DFT results

Crystal & Symmetry & Case & Theory & Result \\
\hline
AlBe$_{4}$Co & F$\bar{4}$3m & double counting: fixed, bands: r2scan, kelvin: 600 & r²SCAN+DMFT at 600 K with a fixed double counting, paramagnetic & paramagnet's largest lasting local moment along one axis by DMFT 0.06 μB; largest instantaneous local moment along one axis by DMFT 1.28 μB \\
MoO$_{7}$Pt$_{2}$ & P$\bar{1}$ & (0 0 1) slab & r2SCAN & work function 6.99 eV \\